Calculated properties

crystal & symmetry & system & method & remark & result \\
\hline
MgAg8Sn2 & C2/m & (100) surface, 14.6 Å film & HSE06 hybrid DFT & - & calculated energy band gap 0.00 eV \\
Ag2CdSiTe4 & I-42m & (100) surface, 6.3 Å film & MS-PBEl & - & ionization potential 5.13 eV \\
TaNb$_{2}$WS$_{8}$ & No. 25 & substitutional O impurity at the S site (OS) (next to 1 Nb and 2 Ta), 1/16 substitution & DFT (PBEsol) & doubtful: it includes the strain energy of another functional's geometry & substitution energy E$_{sub}$ -1.83 eV \\
V$_{2}$Ir$_{3}$Al & No. 123 & (110) facet, 5.9 Å slab & HSE06 hybrid DFT & - & work function φ 4.92 eV \\
Ga$_{2}$V$_{2}$O$_{7}$ & No. 12 & (010) facet, 8.5 Å slab & HISS & - & calculated energy band gap 3.31 eV \\
CoSn & - & (10-10) film, about 10 Å thick & HSE06 hybrid DFT & - & calculated energy band gap 0.00 eV \\
Pd$_{2}$AuIn$_{2}$ & - & (100) surface slab, thickness t ≈ 11 Å (ordered-cell indices), Cu substitution at the outermost In sites & r2SCAN meta-GGA & - & density of states within about 0.2 eV of the Fermi energy 0.344 states/eV per atom \\
Ga$_{4}$NP$_{3}$ & No. 156 & (11$\bar{2}$0) facet, 7.4 Å slab & HSE06 hybrid DFT & - & calculated smallest direct gap 2.289 eV \\
ordered In$_{0.4}$Al$_{0.6}$N & No. 119 & substitutional P impurity at the N site (PN) (site 3 of 3), 1/25 substitution & AM05 & - & calculated widest DOS gap near the Fermi level E$_{F}$ 1.135 eV; calculated HOMO-LUMO energy gap ΔE$_{HL}$ 1.135 eV \\
InGaAsSb & P2221 & (110) surface, 13.0 Å film & HSE06 hybrid DFT & doubtful: it includes the strain energy of another functional's geometry & γ$_{surf}$ 0.45 J/m^2 \\
BaPd$_{2}$Al$_{9}$ & No. 191 & substitutional Ni impurity at the Pd site (NiPd), 1/4 substitution & r2SCAN meta-GGA & - & density of states within about 0.4 eV of the Fermi energy 0.326 states/eV per atom \\
Ta4C2SbAs & P-6m2 & (11-20) surface, 8.3 Å film & DFT (PBEsol) & - & γ$_{surf}$ 2.40 J/m^2 \\
Pt$_{4}$ZnAu$_{3}$ & No. 42 & - & DFT (PBEsol) & - & B$_{0}$ 216 GPa \\
LaV$_{6}$Sn$_{6}$ & No. 191 & - & SevenNet-l3i5 (machine-learned potential) & - & volume 19.1 Å3/atom \\
Sr$_{2}$PdNiAs$_{4}$ & No. 38 & - & r2SCAN meta-GGA & - & a 4.556 angstrom; lattice constant b 4.446 angstrom; c 16.64 angstrom; mass per unit volume 6.307 g cm⁻³; mean nearest-neighbour (NN) spacing 2.649 angstrom; shortest interatomic distance d$_{min}$ 2.378 angstrom \\
Sc$_{2}$PdSi$_{2}$ & No. 127 & (100) facet, 12.6 Å slab & HSE06 hybrid DFT & - & density of states within about 0.2 eV of the Fermi energy 0.474 states/eV per atom \\